1. substitutional Ag on the Cu sublattice at the (211) twin boundary of θ-CuAl2, 1.36 solute atoms per nm²: GGA-PBEsol (remark: not checked against measurements; may include another fault beside the boundary) segregation energy from the same sort of site in bulk CuAl2 (negative if bound) (most stable site) -0.14 eV